Crystal  Symmetry  Functional  ΔHf [eV per atom]
K6O2BrCl  Cmmm  r²SCAN+rVV10  -1.57